Calculated properties

According to DD-PBE0 on HSE06 geometries, a defect pair of an oxygen-site vacancy and a zirconium dopant on a lanthanum site in A-type lanthanum oxide (charge -2, spin 3/2, on the O site with 4 La at a mean 2.39 Å, about C3v symmetry, nucleus: La with 7 O at 2.36 to 2.79 Å, 3.7 Å from the atom with the most spin) (remark: hardly checked against measurements for such a metal; the orbital term is left out, and may be large; the isotropic part lacks core polarization) has an isotropic part of the ¹³⁹La hyperfine tensor of 56.4 MHz and an anisotropic HF constant b of ¹³⁹La (defined by A∥ = a + 2b) of 6.73 MHz.